DFT results

Task: estimate the r2SCAN+rVV10 result for a monolayer of AlGaSe$_{3}$ adopting the α-In$_{2}$Se$_{3}$ structure, layer sequence Se–Ga–Se–Al–Se from top to bottom (the polar form is the one with its fourfold metal below, uniform polarization reversal at fixed lattice, starting with the fourfold metal below and sixfold above, s is the path length over all atoms) (remark: not checked against measurements).
Answer: relative energy ΔE at path coordinate s = 4.47 Å -330.7 meV per 5-atom cell